The (110) surface of ZnMoO4 in P2/c (7.2 Å film) was studied in DFT-r2SCAN, where its ionisation energy equals 8.21 eV.